Compound, Symmetry, System, Functional, Result
cubic VMo, Fd-3m, -, OFR2, energy of formation -0.11 eV/atom
KNa2P, Fm-3m, -, PBEsol, mean electron mass 0.12 m_e
KAgZrF6, P312, at 5 GPa, r²SCAN, lattice constant a 6.036 Å; lattice constant c 4.454 Å; density 4.161 g/cm³; mean distance to the nearest neighbour 2.108 Å; shortest distance from Ag to its first shell of neighbours 2.409 Å; longest distance from Ag to its first shell of neighbours 2.409 Å
rhombohedral SnB2TiO6, R-3, "+1.6% biaxial strain in the (11-20) plane, other dimensions held", r²SCAN, mean distance to the nearest neighbour 1.555 Å; shortest distance from B to its first shell of neighbours 1.377 Å; longest distance from B to its first shell of neighbours 1.380 Å